r2SCAN+rVV10 run on Li5Hg2Bi5 (P4mm) finished: calculated density = 8.93 g/cm³, E_hull (compound itself excluded from the hull) = 47 meV/atom, cohesive energy = 2.16 eV per atom, density of states at the Fermi energy = 0.32 per eV per atom
r2SCAN meta-GGA run on SrAg2Ge2 (I4/mmm) finished: calculated density = 6.93 g/cm³, E_hull (compound itself excluded from the hull) = -20 meV/atom, cohesive energy = 3.42 eV per atom, density of states at the Fermi energy = 0.29 per eV per atom